Simulation summary

In2AlGaO6 (R3, #146) by GGA-PBEsol (remark: doubtful) → hole mass (harmonic mean over directions) 1.657 m_e